DFT results

With SCAN+rVV10, we obtain for Ru substituting for Si in beta-MoSi2 (P6222) (1 in 18) (remark: doubtful: it includes the strain energy of another functional's geometry) a ΔE_sub of 1.98 eV.
Calculations on Nb incorporated on the Hf sublattice in HfTiTe4 (Imma, orthorhombic) (substitution level 1/4) with vdW-DF3-opt2 (remark: doubtful: it includes the strain energy of another functional's geometry) yield a ΔE_sub of 1.41 eV.
Calculations on Pt substituting for Al in MoSi2-type Au2Al (I4/mmm) (1 in 9) with HSE06 hybrid DFT yield a ΔE_sub of 0.94 eV.
Calculations on Zn substituting for Cu (site 1 of 3) in Ag5Cu3 (P4mm) (1 in 12) with r2SCAN meta-GGA yield a ΔE_sub of -0.38 eV.
With GGA-PBEsol, we obtain for I substituting for Te (next to 1 Bi and 5 Sn) in Sn4BiTe5 (I4/m) (1 in 15) a ΔE_sub of 0.15 eV.
Calculations on Sn incorporated on the In sublattice in InGaS3 (P6_1, hexagonal) (substitution level 1/6) with GGA-PBEsol (remark: doubtful) yield a ΔE_sub of 1.06 eV.
With GAM, we obtain for Na substituting for Zr in YZr2Zn9 (C2/m) (1 in 6) (remark: doubtful: it includes the strain energy of another functional's geometry) a ΔE_sub of 2.44 eV.
Calculations on P incorporated on the N sublattice (next to 5 Sc and 1 Ti) in Sc2TiN3 (I4/mmm, tetragonal) (substitution level 1/15) with GGA-PBEsol yield a ΔE_sub of 3.92 eV.
Calculations on Lu incorporated on the Ca sublattice in CaZnHf2N4 (Cmcm, orthorhombic) (substitution level 1/4) with HSE06 hybrid DFT (remark: doubtful: it includes the strain energy of another functional's geometry) yield a ΔE_sub of -0.51 eV.
With r2SCAN meta-GGA, we obtain for As incorporated on the C sublattice (site 1 of 4) in SnSi5C4Ge2 (Pmm2, orthorhombic) (substitution level 1/16) a ΔE_sub of 0.67 eV.
Calculations on Pt substituting for Pd in a sheet of FePd2O6 (1 in 8) with MS-B86bl (remark: doubtful: it includes the strain energy of another functional's geometry) yield a ΔE_sub of 0.03 eV.
With revTPSS, we obtain for S incorporated on the O sublattice (next to 2 Si) in Bi2Si3O9 (P6_3/m, hexagonal) (substitution level 1/18) (remark: doubtful: it includes the strain energy of another functional's geometry) a ΔE_sub of 3.84 eV.